Calculated properties

1. BaRhAsF (space group P4/nmm, No. 129): DFT-r2SCAN minimum rhodium–arsenic bond distance d_min 2.46 angstrom, minimum barium–fluorine bond distance d_min 2.63 angstrom
2. Y-Pd-Al compound Y3Pd2Al9 (space group Immm, No. 71): DFT-r2SCAN minimum palladium–aluminum bond distance d_min 2.54 angstrom, d_NN(Al–Al) 2.61 angstrom, minimum yttrium–aluminum bond distance d_min 3.10 angstrom